DFT results

r2SCAN ΔSCF run on zinc-blende Si0.5Ge0.5, substitutional rhenium on the silicon site (Re_{Si}), an ordered alloy, charge -1, atom: Si with 4 Ge at 2.40 to 2.41 Å, 3.9 Å from the defect (remark: such values missed their lab check; one k-point can split like atoms by about 0.3 eV; the frozen core may make Si's shifts 10 to 20% too large) finished: core-level Si 2p binding-energy shift (relative to the perfect crystal) = -0.38 eV, initial-state part of the Si 2p shift (relative to the perfect crystal) = -0.33 eV, final-state (screening) part of the Si 2p shift (relative to the perfect crystal) = -0.05 eV
r2SCAN ΔSCF on HSE06 geometries run on nitrided SiO2 film on the Si(110) substrate, Si atom (bonded to 4 O at 1.61 to 1.63 Å; 1.4 Å into the amorphous SiO2 from the interface) in a stack (remark: atoms' shifts narrowly missed their lab check; one small model of the interface; the frozen core made Si's shifts 12% too large in test molecules; includes this model's interface dipole) finished: core-level Si 2p binding-energy shift (relative to the mean line inside the Si) = 3.85 eV
r2SCAN ΔSCF on HSE06 geometries run on amorphous Al2O3 on an amorphous SiO2 substrate, Si atom (bonded to 1 H at 1.47 Å and 3 O at 1.59 to 1.69 Å; bonded to the added H; 0.1 Å into the amorphous Al2O3 from the interface) at an O vacancy with added H (charge +1; 0.3 Å into the amorphous Al2O3 from the interface) in a stack (remark: atoms' shifts narrowly missed their lab check; one small model of the interface; includes a wider rearrangement of the stack; the frozen core made Si's shifts 12% too large in test molecules; includes this model's interface dipole) finished: core-level Si 2p binding-energy shift (relative to the mean line inside the amorphous SiO2 without the defect) = -0.21 eV
PBEsol ΔSCF on HSE06 geometries run on SiO2 film on Si3N4, Si atom (bonded to 4 N at 1.66 to 1.74 Å; 3.1 Å from the defect's centre; 6.8 Å into the amorphous Si3N4 from the interface) at an N vacancy (charge -3; 4.6 Å into the amorphous Si3N4 from the interface) in a stack (remark: atoms' shifts narrowly missed their lab check; one small model of the interface; atoms move off their sites; the frozen core made Si's shifts 12% too large in test molecules) finished: core-level Si 2p binding-energy shift (relative to the same atom without the defect) = -2.83 eV, initial-state part of the Si 2p shift (relative to the same atom without the defect) = -2.82 eV, final-state (screening) part of the Si 2p shift (relative to the same atom without the defect) = -0.01 eV